{"formula": "La2ScIr4Ga3", "sg": "P-4m2", "xc": "r2SCAN", "Im ε_inter at ħω = 3 eV": 17, "Im ε_inter at ħω = 5 eV": 9.2}
{"formula": "WRuRhIr", "sg": "Pmmm", "case": "99Ru Mössbauer spectrum", "xc": "r2SCAN", "δ(Ru) relative to metallic Ru [mm/s]": -0.08, "Ru Mössbauer quadrupole coupling constant e²qQ [mm/s]": -0.14, "EFG tensor eigenvalue V_zz for Ru [×10²¹ V/m²]": -1.87, "electric field gradient asymmetry η at the ruthenium nucleus": 0.82}
{"formula": "SrLaNi2Ge4", "sg": "Amm2", "xc": "r2SCAN", "d_NN(Ni–Ge) [Å]": 2.35, "d_NN(La–Ge) [Å]": 3.19, "d_NN(Sr–Ge) [Å]": 3.22}
{"formula": "SrMg6Ga4", "sg": "P-6m2", "xc": "r2SCAN", "bulk resistivity times mean free path along the axis where the product is largest [×10⁻¹⁶ Ω m²]": 25.3}
{"formula": "C9H10EuNO12", "sg": "P-1", "xc": "r2SCAN+rVV10", "d_NN(H–O) [Å]": 0.98, "d_NN(H–C) [Å]": 1.09, "d_NN(C–O) [Å]": 1.23, "d_NN(N–C) [Å]": 1.33, "C–C nearest-neighbor distance [Å]": 1.39, "d_NN(Eu–O) [Å]": 2.36}
{"formula": "V4Rh3Pt2", "sg": "C2/m", "xc": "r2SCAN", "volume dependence of the magnetic moment, ∂ln m/∂ln V": 4.14, "K [GPa]": 224}
{"formula": "Mg4Pt2Ga3", "sg": "C2/m", "xc": "r2SCAN", "Pt 5d electron count per atom (filled states)": 9.2, "mean energy of the filled platinum 5d states measured from the Fermi level [eV]": -4.02, "Ga 4s electron count per atom (filled states)": 1.4, "mean energy of the filled gallium 4s states measured from the Fermi level [eV]": -6.74, "Ga 4p electron count per atom (filled states)": 2.8, "mean energy of the filled gallium 4p states measured from the Fermi level [eV]": -3.28}
{"formula": "KLiPdF6", "sg": "P312", "xc": "r2SCAN", "magnitude of C_Q(Li) [MHz]": 0.0064, "maximum lithium nuclear quadrupole resonance (NQR) frequency [MHz]": 0.0032, "EFG tensor eigenvalue V_zz for F [×10²¹ V/m²]": 21.2, "electric field gradient asymmetry η at the fluorine nucleus": 0.13}
{"formula": "NaPH", "sg": "P1", "xc": "r2SCAN", "average QTAIM charge of Na [e]": 0.85, "average QTAIM charge of P [e]": -0.26, "average QTAIM charge of H [e]": -0.59}
{"formula": "Ba5Ge2N6", "sg": "C2/c", "xc": "r2SCAN", "average QTAIM atomic volume of Ba [Å3]": 26.4, "average QTAIM atomic volume of Ge [Å3]": 10.1, "average QTAIM atomic volume of N [Å3]": 18.5}
{"formula": "Tl3ScNp2Te6", "sg": "C2/m", "xc": "r2SCAN+rVV10", "d_NN(Sc–Te) [Å]": 2.97, "d_NN(Np–Te) [Å]": 3.14, "d_NN(Tl–Te) [Å]": 3.40}
{"formula": "Hf2TiNi4As4", "sg": "Pm", "xc": "r2SCAN", "ΔE_f [eV per atom]": -0.8}
{"formula": "Rb3Y2PuTe6", "sg": "C2/m", "xc": "r2SCAN+rVV10", "E_hull [meV/atom]": 0.0, "cohesion energy [eV per atom]": 4.08, "mass per unit volume [g/cm³]": 5.34, "energy of formation including the spin-orbit interaction [eV per atom]": -1.577}
{"formula": "Al4VO7", "sg": "Cmcm", "xc": "r2SCAN+U", "Al 3p electron count per atom (filled states)": 0.7, "band center ε_3p − E_VBM of occupied Al states [eV]": -6.52, "V 3d electron count per atom (filled states)": 3.4, "band center ε_3d − E_VBM of occupied V states [eV]": -0.78, "O 2p electron count per atom (filled states)": 5.2, "band center ε_2p − E_VBM of occupied O states [eV]": -5.51}
{"formula": "K3TaSe2S2", "sg": "Fmm2", "xc": "r2SCAN+rVV10", "ΔE_f [eV per atom]": -1.4}
{"formula": "VNi12Ga3", "sg": "P4/mmm", "xc": "r2SCAN", "vanadium 3d density of states at the Fermi energy per eV per vanadium atom": 0.34, "nickel 3d density of states at the Fermi energy per eV per nickel atom": 0.60, "gallium 4s density of states at the Fermi energy per eV per gallium atom": 0.059, "gallium 4p density of states at the Fermi energy per eV per gallium atom": 0.10}